DFT results

PBE run on Zr2Hf2N3 (R3m), neutral Hf vacancy (VHf) (3-fold site), (0001) biaxial strain ε = -0.8% (indexed on the ordered crystal's axes), 28 atoms per cell finished: average outward displacement of the defect's nearest neighbors = 0.045 angstrom, max. displacement of host atoms = 0.105 angstrom
PBEsol run on TaNb3O8 (Cmmm), neutral Nb vacancy (site 2 of 2), 24-atom cell finished: average outward displacement of the defect's nearest neighbors = 0.139 angstrom, max. displacement of host atoms = 0.255 angstrom
PBEsol run on ScInAl2O6 (R3), neutral In vacancy, 40-atom cell finished: average outward displacement of the defect's nearest neighbors = 0.131 angstrom, max. displacement of host atoms = 0.180 angstrom
PBEsol run on InAuSe2 (R3m), neutral Au-on-In antisite defect (AuIn), calculated in a cell of 28 atoms finished: average outward displacement of the defect's nearest neighbors = -0.050 angstrom, max. displacement of host atoms = 0.152 angstrom
PBEsol run on AlPtMo6 (Pm-3), neutral Pt-on-Al antisite defect (PtAl), calculated in a cell of 32 atoms finished: average outward displacement of the defect's nearest neighbors = 0.020 angstrom, max. displacement of host atoms = 0.020 angstrom
PBE run on ordered Sn0.25Si0.25Ge0.5 (P1), neutral Sn-on-Ge antisite defect (SnGe) (site 2 of 4), calculated in a cell of 32 atoms finished: average outward displacement of the defect's nearest neighbors = 0.130 angstrom, max. displacement of host atoms = 0.135 angstrom
PBEsol run on ordered Hf0.5Ti0.5 (Cm), neutral Ti vacancy (VTi) (site 1 of 3), calculated in a cell of 36 atoms finished: average outward displacement of the defect's nearest neighbors = -0.041 angstrom, max. displacement of host atoms = 0.343 angstrom
PBE run on ordered W0.5Mo0.5Si2 (Pmmn), neutral Mo vacancy (VMo), calculated in a cell of 24 atoms finished: average outward displacement of the defect's nearest neighbors = -0.050 angstrom, max. displacement of host atoms = 0.068 angstrom
PBEsol run on ordered Zr0.5Ti0.5Si2 (Amm2), neutral Ti vacancy (VTi), calculated in a cell of 30 atoms finished: average outward displacement of the defect's nearest neighbors = -0.091 angstrom, max. displacement of host atoms = 0.154 angstrom
r²SCAN+D3(BJ) run on Mo2W2S5Se3 (P3m1), neutral Mo vacancy (VMo) (site 2 of 2), calculated in a cell of 36 atoms finished: average outward displacement of the defect's nearest neighbors = 0.028 angstrom, max. displacement of host atoms = 0.185 angstrom
r²SCAN run on anti-ThCr2Si2-type BiLa2O2, neutral La vacancy (VLa), calculated in a cell of 25 atoms finished: average outward displacement of the defect's nearest neighbors = 0.197 angstrom, max. displacement of host atoms = 0.756 angstrom
PBE run on SiGe (Cm), neutral Ge vacancy (site 4 of 6), 36-atom cell finished: average outward displacement of the defect's nearest neighbors = -0.281 angstrom, max. displacement of host atoms = 0.498 angstrom
PBEsol run on ordered Hf0.6Zr0.4N (C2/m), neutral Hf-on-Zr antisite defect (HfZr), calculated in a cell of 30 atoms finished: average outward displacement of the defect's nearest neighbors = -0.038 angstrom, max. displacement of host atoms = 0.042 angstrom
PBEsol run on Nb2SC MAX phase (P63/mmc), neutral C-on-S antisite, 32-atom cell finished: average outward displacement of the defect's nearest neighbors = -0.182 angstrom, max. displacement of host atoms = 0.182 angstrom
PBE+D3(BJ) run on InGaS2 (R3m), neutral In vacancy, 28-atom cell finished: average outward displacement of the defect's nearest neighbors = -0.465 angstrom, max. displacement of host atoms = 1.740 angstrom
PBEsol run on IrTi5Hf2Si8 (Pm), neutral Ti vacancy (VTi) (site 4 of 5), calculated in a cell of 32 atoms finished: average outward displacement of the defect's nearest neighbors = -0.093 angstrom, max. displacement of host atoms = 0.179 angstrom
PBE+D3(BJ) run on ordered WS1.25Se0.75 (P1), neutral Se-on-S antisite defect (SeS) (site 5 of 5), calculated in a cell of 24 atoms finished: average outward displacement of the defect's nearest neighbors = 0.023 angstrom, max. displacement of host atoms = 0.038 angstrom
PBE run on AlZr2N MAX phase, neutral N vacancy (VN), calculated in a cell of 32 atoms finished: average outward displacement of the defect's nearest neighbors = 0.059 angstrom, max. displacement of host atoms = 0.060 angstrom
PBE+D3(BJ) run on InSb3S6 (Cm), neutral S vacancy (VS) (site 2 of 6), calculated in a cell of 30 atoms finished: average outward displacement of the defect's nearest neighbors = -0.180 angstrom, max. displacement of host atoms = 0.188 angstrom
PBEsol run on ordered Sn0.5Ge0.5O2 (Cmmm), neutral Ge vacancy (VGe), calculated in a cell of 24 atoms finished: average outward displacement of the defect's nearest neighbors = 0.141 angstrom, max. displacement of host atoms = 0.241 angstrom
PBEsol run on AlMg2B6 (P6/mmm), neutral B vacancy (VB) (site 1 of 2), calculated in a cell of 36 atoms finished: average outward displacement of the defect's nearest neighbors = 0.113 angstrom, max. displacement of host atoms = 0.114 angstrom
PBEsol run on Sr2CaTa3O9 (P4/mmm), neutral Ta vacancy (site 1 of 2), 30-atom cell finished: average outward displacement of the defect's nearest neighbors = 0.096 angstrom, max. displacement of host atoms = 0.377 angstrom
PBEsol run on MgSrSe2 (R-3m), neutral Mg vacancy (VMg), -1.5% biaxial strain in the (0001) plane (cubic {111}), 28-atom supercell finished: average outward displacement of the defect's nearest neighbors = 0.134 angstrom, max. displacement of host atoms = 0.152 angstrom
r²SCAN run on chalcopyrite BeSnAs2 (I-42d), neutral As-on-Sn antisite, 32-atom cell finished: average outward displacement of the defect's nearest neighbors = -0.028 angstrom, max. displacement of host atoms = 0.052 angstrom
PBEsol run on PdPt3GeSi3 (Pm), neutral Ge vacancy (VGe), calculated in a cell of 32 atoms finished: average outward displacement of the defect's nearest neighbors = -0.049 angstrom, max. displacement of host atoms = 0.161 angstrom
r²SCAN run on GeSi4C (P3m1), neutral Si vacancy (VSi) (site 4 of 4), calculated in a cell of 24 atoms finished: average outward displacement of the defect's nearest neighbors = -0.186 angstrom, max. displacement of host atoms = 0.194 angstrom
PBE+D3(BJ) run on shcherbinaite (V2O5), neutral vanadium vacancy (Vac_V), calculated in a cell of 28 atoms finished: average outward displacement of the defect's nearest neighbors = -0.012 angstrom, max. displacement of host atoms = 0.963 angstrom
PBEsol run on Al5Co (P2/m), neutral Al vacancy (VAl) (next to 8 Al and 4 Co), calculated in a cell of 36 atoms finished: average outward displacement of the defect's nearest neighbors = -0.060 angstrom, max. displacement of host atoms = 0.559 angstrom
PBE run on Cd2SeTe (R3m), neutral Cd vacancy (next to 1 Se and 3 Te), 32-atom cell finished: average outward displacement of the defect's nearest neighbors = -0.244 angstrom, max. displacement of host atoms = 0.257 angstrom
PBEsol run on AlGa2InAs4 (P3m1), neutral As-on-Ga antisite defect (AsGa) (site 2 of 2), calculated in a cell of 32 atoms finished: average outward displacement of the defect's nearest neighbors = 0.095 angstrom, max. displacement of host atoms = 0.115 angstrom
r²SCAN+rVV10 run on MoW3Se4Te4 (Pm), neutral Mo-on-W antisite defect (MoW) (next to 2 Se, 4 Te and 2 W), calculated in a cell of 24 atoms finished: average outward displacement of the defect's nearest neighbors = 0.001 angstrom, max. displacement of host atoms = 0.017 angstrom
r²SCAN run on GaAl4Sb5 (Cm), neutral Sb vacancy (next to 3 Al and 1 Ga), 50-atom cell finished: average outward displacement of the defect's nearest neighbors = -0.412 angstrom, max. displacement of host atoms = 0.592 angstrom